DFT results

Compound, Space group, Case, Theory, Remark, r2SCAN+U direction-averaged lattice thermal conductivity κL at room temperature [W m⁻¹ K⁻¹], r2SCAN+U BTE phonon thermal conductivity κph in the direction of poorest heat conduction at room temperature [W m⁻¹ K⁻¹], Ratio of maximum to minimum directional lattice thermal conductivity at room temperature from the Boltzmann transport equation with r2SCAN+U
Gd3CuO6, "P-1, #2", temperature: 300, Boltzmann equation in r2SCAN+U, without scattering by spins, 3.63, 3.02, 1.33